At the r2SCAN meta-GGA level, amorphous SiO2/largely crystalline HfO2 with an oxide layer of Mo, at 10.9×10¹⁴ cations/cm² (remark: a learned potential made the glass; this method failed its lab check) shows a threshold shift of -0.455 V, an added thickness of 6.773 Å and an energy per cation from its crystalline oxide of 0.074 eV.

According to r2SCAN+rVV10, orthorhombic YF₃(111) grown on bcc Ta(110) (remark: this method missed its lab check) has a static permittivity of the film along the normal of 11.4.

At the r2SCAN+rVV10 level, Pm-3m PdCu3(100) on P63mc CdSe(11-20) shows a shortest distance across of 2.43 Å and an interface dipole of 0.37 eV.

According to r2SCAN+rVV10, HfNBr on phosphorene has a binding energy of 15.49 meV/Å², a spacing of 3.516 Å and an interface dipole of -0.104 eV.

At the r2SCAN+rVV10 level, orthorhombic W₂C(101) grown on enargite Cu₃AsS₄(010) (remark: this method failed a lab check: work of separation) shows a work of separation of 3.37 J/m².

According to r2SCAN with HSE06 band edges, OsO2 on Si(111) (remark: this method failed its lab check) has an electron barrier of 0.55 eV and a hole barrier of 0.57 eV.

According to r2SCAN+rVV10, monoclinic Ga₂O₃(100) grown on cubic RbAu(110) has a work of separation of 0.80 J/m², a shortest distance across of 2.64 Å and an interface dipole of 1.77 eV.

According to r2SCAN+rVV10, hexagonal Ru(101̄1) grown on 4H SiC(112̄0) (remark: this method failed a lab check: work of separation) has a work of separation of 4.33 J/m².